When a surface In atom (bonded to 5 O; 1.5 Å below the surface's top heavy atom; one of 6 alike) of surface-fluorinated bixbyite In₂O₃(111) (3.4 F_br/nm²) is calculated with r²SCAN+rVV10, the shortest In–O bond is 2.11 angstrom and the d_max(In–O) is 2.25 angstrom.